{"compound": "amorphous Ga2O3", "system": "O atom (neighbours Ga at 1.77 Å (which has 4 O), Ga at 1.83 Å (4 O), Ga at 2.19 Å (6 O); 3.29 Å from the defect) at an O vacancy holding one H (charge +1; as H on metal; the missing O was bonded to 3 Ga; nearest metals Ga at 1.7 Å, Ga at 1.9 Å, Ga at 2.8 Å, Ga at 2.9 Å and Ga at 3.2 Å)", "method": "r2SCAN ΔSCF", "remark": "not checked against measurements; a learned potential made the glass; without the cell's charged background, about 0.2 eV higher per unit of positive charge", "O 1s XPS binding energy shift vs. the mean over O atoms in the defect-free film [eV]": 0.20}
{"compound": "hydroxylated m-HfO2(-111) with 2.3 terminal OH, 2.3 bridging OH and 2.3 H2O per nm²", "system": "O atom (in C5HF6O2; bonded to C; accepting 2 H bonds from O) of reacted hexafluoroacetylacetone (enol) (split into C5HF6O2 (on Hf) and H (on O)), adsorbate coverage of 0.76 per nm²", "method": "r2SCAN ΔSCF on r2SCAN+rVV10 geometries", "remark": "not checked against measurements; other products may be lower", "shift in O 1s binding energy from O bonded to C in gaseous Hhfac [eV]": -2.07, "initial-state part of the O 1s shift (relative to O bonded to C in gaseous Hhfac) [eV]": -0.76, "final-state (screening) contribution to the O 1s core-level binding-energy shift relative to O bonded to C in gaseous Hhfac [eV]": -1.31}
{"compound": "low-cristobalite SiO2 (101) facet terminated by single silanols at 4.9/nm²", "system": "O atom (in C10H24N3O3W; bonded to H and O; accepting 2 H bonds from O, donating an H bond to O) of the adsorbed product of the step O-W(NtBu)2(NMe2)* + O3 → O-W(NtBu)2(NMeCH2-OOOH)* (earlier: W(NtBu)2(NMe2)2 binds at O-H and loses NMe2 as HNMe2), adsorbate coverage of 0.61 per nm²", "method": "HSE06 ΔSCF on r2SCAN+rVV10 geometries", "remark": "not checked against measurements; the product may have lower forms; less sure, as electrons probably drifted into a level that the hole pulls down", "O 1s BE shift (reference: O attached to O in O3 vapor) [eV]": -2.34}
{"compound": "(001) silicon with Hf0.5Zr0.5O2 over an interlayer of SiO2", "system": "O atom (bonded to 1 Zr at 2.07 Å and 2 Hf at 2.17 to 2.19 Å; 4.1 Å from the defect's centre; 4.3 Å into the amorphous Hf0.5Zr0.5O2 from the SiO2/Hf0.5Zr0.5O2 interface nearest the channel's upper face) at interstitial H (charge -1; 4.7 Å into the amorphous Hf0.5Zr0.5O2 from the SiO2/Hf0.5Zr0.5O2 interface nearest the channel's lower face) in a stack", "method": "PBEsol ΔSCF on HSE06 geometries", "remark": "atoms' shifts narrowly missed their lab check; one small model of the interface; without the defect, a final state kept from drawing electrons into an empty level", "XPS binding-energy shift of O 1s from the same atom's defect-free value [eV]": -0.10, "contribution of initial-state effects to the oxygen 1s XPS shift compared with the same atom without the defect [eV]": -0.07, "ΔEB^final(O 1s), screening term only, vs. the same atom without the defect [eV]": -0.03}
{"compound": "A-type La2O3", "system": "Zr–H defect pair (Zr_La–H_i), charge -2, atom: O with 5 La at 2.47 to 2.80 Å, 3.4 Å from the defect", "method": "r2SCAN ΔSCF", "remark": "such values missed their lab check", "O 1s BE shift referenced to the same crystallographic site in the pristine host [eV]": -0.39, "O 1s core-level binding energy shift relative to the average over O sites in the perfect crystal [eV]": -0.65, "initial-state term of ΔEB(O 1s) (defective minus perfect crystal, same site) [eV]": -0.37, "final-state contribution to the O 1s core-level shift relative to the same site in the perfect crystal [eV]": -0.02}